Crystal, System, Theory, Remark, Vertical level above valence band of InP (charge 0 to +1) [eV], Relaxation energy after the vertical transition (charge 0 to +1) [eV], Mass-weighted displacement ΔQ between the charge states (+1/0) [amu^½ Å]
H interstitial near the interface between Al2O3 and In-terminated InP(001), "9.1 Å into the InP from interface 1, the upper cation-terminated (001) face of InP against Al2O3, bonded to 1 P at charge +1, bonded to 1 In at charge -1", DFT-HSE06, one site in one model; one charge is only metastable; this method missed its lab check; includes rebonding, 0.82, 0.74, 9.4